First-principles data

| Formula | Space group | Functional | r2SCAN band gap with spin-orbit coupling [eV] |
|---|---|---|---|
| La2ZrTe5 | Pnma | r2SCAN with spin–orbit coupling | 0.44 |
| Cs3Rb2CeF9 | No. 164 | r2SCAN with spin–orbit coupling | 1.83 |
| Ca4NBr5 | No. 12 | r2SCAN with spin–orbit coupling | 3.05 |
| Cs2LiNp3O12 | No. 166 | r2SCAN with spin–orbit coupling | 0.75 |